DFT results

HSE06 gives AgAsSe2 in R-3m an electronic contribution to the dielectric constant of 24.4, a refractive index n of 4.94, an optical birefringence of 1.265, a sub-gap reflectivity R of 0.440 and an electronic polarisability of 18.2 Å³ per formula unit.